First-principles data

We ran r2SCAN+rVV10 on a surface Ti atom (bonded to 6 O; 1.4 Å below the adsorbate-free surface's top heavy atom; one of 2 alike) beside intact adsorbed HfF4 on hydroxylated anatase TiO2(001), with 4.7 terminal OH per nm² (coverage 0.78 per nm²) (remark: the real surface's full reconstruction is left out) and found that its shortest Ti–O bond length is 1.82 Å and its maximum Ti–O bond length is 2.16 Å.